Calculated properties

r2SCAN+U predicts that FeCa4O5 [Cm] has a density of 3.79 g/cm³ and an energy above competing phases of 32 meV/atom.